- Ga2SiSe in I-42d: HSE06 hybrid DFT calculated lowest direct bandgap 1.78 eV, calculated band gap including spin-orbit coupling 1.65 eV, ρ 4.38 g/cm3, decomposition energy ΔE_d (compound minus competing phases) 43 meV atom⁻¹
- CuPN2 in I-42d: HSE06+D3 calculated lowest direct bandgap 3.69 eV, ρ 5.45 g/cm3, decomposition energy ΔE_d (compound minus competing phases) -45 meV atom⁻¹